Q: What does PBE+U give for MnFe2V2O8 in Cmce?
A: The magnetization M is 0.2 μB per atom.

Task: estimate the PBE+rVV10L result for a sheet of VZrSe4.
Answer: magnetization M 0.2 μB per atom

Q: What does DFT-PBEsol give for CoCu in R-3m (at 10 GPa)?
A: The magnetization M is 0.8 μB per atom.

Q: What does DFT-PBE give for TiMo3Co8 in P-4m2?
A: The magnetization M is 0.3 μB per atom.